{"formula": "Ni4CaGe6", "sg": "#121", "xc": "r2SCAN+rVV10", "average volume per atom [Å³/atom]": 15.5}
{"formula": "Mo3B2", "sg": "#127", "xc": "SCAN+rVV10", "average DOS within approximately ±0.4 eV of the Fermi level [states/eV per atom]": 0.467}
{"formula": "Al3CuAu2Hf3", "sg": "#189", "xc": "PET-MAD-S 1.6 (machine-learned potential)", "elastic stiffness constant C44 [GPa]": 100.4, "isotropic Poisson ratio (VRH)": 0.302, "polycrystalline longitudinal sound velocity [km s⁻¹]": 4.476, "polycrystalline transverse sound velocity [km s⁻¹]": 2.386, "Debye temperature from elastic wave velocities [K]": 306.8}
{"formula": "Ga3InAl2PAs5", "sg": "#146", "xc": "DFT-LDA", "hole effective mass (harmonic mean over directions) [mₑ]": 0.144}